Within r2SCAN meta-GGA, Ti5Ta2Pd (Fmm2) is found to have an average Bader charge of Ti of 0.86 e, an average Bader charge of Ta of -1.20 e and an average Bader charge of Pd of -1.89 e.